DFT results

With r2SCAN + T-matrix and Boltzmann transport, we obtain for vanadium replacing Ga in β-gallium(III) oxide (octahedral Ga site, +2 charge state, free-carrier scattering neglected, defect concentration 1×10²⁰ cm⁻³, directionally averaged) (remark: this method missed its lab check on dopants that give free carriers; the defect's scattering is probably a little low; the change in the bonds probably reaches beyond the atoms calculated) a lattice thermal conductivity at 200 K of 22.9 W/(m K), a lattice thermal conductivity at 400 K of 11.4 W/(m K) and a lattice thermal conductivity at 600 K of 7.75 W/(m K). Calculations on the point defect Pt<sub>i</sub> in zinc blende GeSi (modeled as ordered, uncharged defects at 1E20/cm³) with HSE06 (partly with r2SCAN force constants) + T-matrix and Boltzmann transport (remark: the same calculation in r2SCAN missed its lab check; may not be converged in the phonon mesh; from a small supercell, whose images affect the defect strongly; the real, disordered material conducts heat much less well; rough, as an atom is too loosely held to be harmonic) yield a lattice thermal conductivity at 200 K of 38.5 W/(m K), a lattice thermal conductivity at 400 K of 24.9 W/(m K) and a lattice thermal conductivity at 600 K of 20.0 W/(m K). With r2SCAN + T-matrix and Boltzmann transport, we obtain for the point defect W<sub>i</sub> in zinc blende boron phosphide (F-43m) (electrically neutral, 1x10^20 defects/cc) (remark: this method missed its lab check; rough, as a distortion around the defect is nearly unstable; its structure depends on the supercell's size) a lattice thermal conductivity at 200 K of 83.4 W/(m K), a lattice thermal conductivity at 400 K of 55.6 W/(m K) and a lattice thermal conductivity at 600 K of 45.4 W/(m K). With r2SCAN + T-matrix and Boltzmann transport, we obtain for the point defect Pd<sub>Al</sub> in wurtzite aluminum nitride (charge state -3, free-carrier scattering neglected, defect concentration 1 × 10²⁰ cm⁻³, directionally averaged) (remark: this method missed its lab check on dopants that give free carriers; the defect's scattering is probably a little low) a lattice thermal conductivity at 200 K of 115 W/(m K), a lattice thermal conductivity at 400 K of 78.5 W/(m K) and a lattice thermal conductivity at 600 K of 61.4 W/(m K).